First-principles data

compound & case & method & remark & thermochemical threshold energy at 0 K [eV] \\
\hline
gas-phase dissociative ionization e⁻ + NiCl2(NMe3) → NiCl2⁺ + NMe3 + 2 e⁻ & - & r2SCAN-D4//ωB97X-D3(BJ) & not checked against measurements; a ground state's spin is unsure & 12.71 \\
dissociative electron attachment to gas-phase ZnCl$_2$(py) yielding ZnCl$_2$⁻ and pyridine & py: pyridine & r2SCAN-D4//ωB97X-D3(BJ) & not checked against measurements & -0.07 \\
gas-phase ion-pair formation e⁻ + BCl2(dmae) → BCl2⁻ + dmae⁺ (rearranged) + e⁻ & dmae: 2-dimethylaminoethoxo & r2SCAN-D4//ωB97X-D3(BJ) & not checked against measurements & 9.89 \\
gas-phase reaction e + SiH$_3$(OCH$_2$CF$_3$) → SiH$_2$(OCH$_2$CF$_3$)⁺ + H + 2e with rearrangement of the fragment ion & - & CCSD(T)//ωB97X-D3(BJ) & not checked against measurements & 10.43 \\
gas-phase dissociative ionization e⁻ + BiMe → Bi⁺ + CH3 + 2 e⁻ & - & B2GP-PLYP-D3(BJ)//ωB97X-D3(BJ) & not checked against measurements; an atom's spin-orbit lowering may be too small & 8.97 \\
gas-phase dissociative electron attachment e⁻ + GaMe2(nBu) → GaMe2⁻ + nBu & - & B2GP-PLYP-D3(BJ)//ωB97X-D3(BJ) & not checked against measurements & 2.12 \\
gas-phase dissociative ionization e⁻ + InH3(PMe3) → InH2(PMe3)⁺ + H + 2 e⁻ & - & ωB97M-V//ωB97X-D3(BJ) & not checked against measurements & 8.38 \\
reaction ReO$_3$(OH)(g) + e⁻ → ReO$_3$⁻(g) + OH(g) & - & PBE0-D3(BJ)//ωB97X-D3(BJ) & not checked against measurements & 1.18 \\
gas-phase dissociative ionization e⁻ + IrCp(CO)(SMe2) → IrCp(CO)⁺ + Me2S + 2 e⁻ & - & B2GP-PLYP-D3(BJ)//ωB97X-D3(BJ) & not checked against measurements & 9.38 \\
the gas-phase dissociative ionization e⁻ + GeCl(NH2) → GeCl⁺ + NH2 + 2 e⁻ & - & ωB97M-V//ωB97X-D3(BJ) & not checked against measurements & 11.06 \\
the gas-phase dissociative ionization e⁻ + Ni(OMe)2 → Ni(OMe) + OCH3⁺ (rearranged) + 2 e⁻ & - & CCSD(T)//ωB97X-D3(BJ) & not checked against measurements; spin-contaminated & 11.07 \\
gas-phase dissociative electron attachment e⁻ + IrCp(CO)(SMe2) → Ir(CO)(SMe2) + Cp⁻ & - & ωB97M-V//ωB97X-D3(BJ) & not checked against measurements & 1.73 \\
gas-phase dissociative electron attachment e⁻ + GeMeI → GeMe + I⁻ & - & CCSD(T)//ωB97X-D3(BJ) & not checked against measurements & -0.11 \\
the gas-phase dissociative electron attachment e⁻ + n-C4H10 → CH3CHCH2CH3 + H⁻ & parent molecule: butane & ωB97M-V//ωB97X-D3(BJ) & not checked against measurements & 3.38 \\
gas-phase dissociative ionization e⁻ + nOctSH → CH3CH2CH2CH2CH2CH2CH2CH2S + H⁺ + 2 e⁻ & parent molecule: 1-octanethiol & CCSD(T)//ωB97X-D3(BJ) & not checked against measurements & 17.27 \\
dissociative ionization of gaseous SnF(NH$_2$)$_2$ by electron impact to give SnF(NH$_2$) + NH$_2$⁺ + 2 e⁻ & - & ωB97M-V//ωB97X-D3(BJ) & not checked against measurements & 12.22 \\
the gas-phase dissociative ionization e⁻ + WO(OMe)2 → WO(OMe) + OCH3⁺ (rearranged) + 2 e⁻ & - & PBE0-D3(BJ)//ωB97X-D3(BJ) & not checked against measurements & 11.98 \\
the gas-phase dissociative ionization e⁻ + B(SH) → B⁺ + SH + 2 e⁻ & - & CCSD(T)//ωB97X-D3(BJ) & not checked against measurements & 12.30 \\
the gas-phase ion-pair formation e⁻ + SiCl3(OCH2CF3) → SiCl2(OCH2CF3)⁺ (rearranged) + Cl⁻ + e⁻ & - & B2GP-PLYP-D3(BJ)//ωB97X-D3(BJ) & not checked against measurements & 7.86 \\
electron-induced dipolar dissociation of gaseous InOI into O⁻ and InI⁺ & - & B2GP-PLYP-D3(BJ)//ωB97X-D3(BJ) & not checked against measurements & 9.73 \\
gas-phase dissociative ionization e⁻ + MgCl(OMe) → Mg(OMe) + Cl⁺ + 2 e⁻ & - & r2SCAN-D4//ωB97X-D3(BJ) & not checked against measurements & 17.75 \\
the gas-phase ion-pair formation e⁻ + Al(iBu)3 → Al(iBu)2⁻ + iBu⁺ (rearranged) + e⁻ & - & ωB97M-V//ωB97X-D3(BJ) & not checked against measurements & 8.75 \\
gas-phase dissociative electron attachment e⁻ + AsH2(OtBu) → AsH2 + OtBu⁻ & - & CCSD(T)//ωB97X-D3(BJ) & not checked against measurements & 0.98 \\
In⁻ + OAc channel in DEA to In(OAc) in the gas phase & - & ωB97M-V//ωB97X-D3(BJ) & not checked against measurements; an atom's spin-orbit lowering may be too small & 4.18 \\
dissociative electron capture by gaseous SiBr$_2$I$_2$ to give SiBr$_2$I⁻ and atomic iodine & - & CCSD(T)//ωB97X-D3(BJ) & not checked against measurements & -0.32 \\
the gas-phase dissociative electron attachment e⁻ + GeOBr → GeBr⁻ + O & - & B2GP-PLYP-D3(BJ)//ωB97X-D3(BJ) & not checked against measurements & 2.61 \\
gas-phase EI fragmentation pathway MoF$_4$Cl$_2$ + e⁻ → MoF$_3$Cl$_2$ + F⁺ + 2e⁻ & - & PBE0-D3(BJ)//ωB97X-D3(BJ) & not checked against measurements & 20.56 \\
gas-phase dissociative electron attachment e⁻ + Ga(allyl)2 → Ga(allyl)⁻ (rearranged) + allyl & - & PBE0-D3(BJ)//ωB97X-D3(BJ) & not checked against measurements & 0.52 \\
gas-phase dissociative ionization e⁻ + Ir(acac)(C4H6) → Ir(C4H6) + acac⁺ (rearranged) + 2 e⁻ & acac: acetylacetonato, ligand: butadiene & ωB97M-V//ωB97X-D3(BJ) & not checked against measurements & 13.47 \\
the gas-phase ion-pair formation e⁻ + VO(NH2) → VO⁺ + NH2⁻ + e⁻ & - & CCSD(T)//ωB97X-D3(BJ) & not checked against measurements; some of this molecule's thresholds have a large triples correction & 9.96 \\
dissociative electron attachment to gas-phase (ZnF$_2$)2 yielding ZnF$_2$⁻ and ZnF$_2$ & - & B2GP-PLYP-D3(BJ)//ωB97X-D3(BJ) & not checked against measurements & 0.42 \\
electron-induced dipolar dissociation of gaseous SbO$_2$F into O⁻ and SbOF⁺ & - & PBE0-D3(BJ)//ωB97X-D3(BJ) & not checked against measurements & 10.84 \\